First-principles data

Compound  Symmetry  Theory  Energy gain of noncollinear order over the lowest collinear state [meV per magnetic atom]  Frozen-geometry noncollinear (NCL) energy gain [meV per magnetic atom]  Energy lowering from the most stable planar or collinear to a non-coplanar spin structure [meV per magnetic atom]  Stabilization energy of the most stable spin configuration found, collinear or not, relative to the trial's own configuration [meV per magnetic atom]  Angle between the closest noncollinear magnetic moments [°]  net magnetic moment per magnetic atom with unconstrained spin directions [μB]
antiperovskite Mn3SnN  Pm-3m  DFT-r2SCAN  14.9  21.6  0.0  14.9  120  0.00